When orthorhombic O8Ti3V in C222 is calculated with r2SCAN+U, the magnetic polarization J is 0.085 T.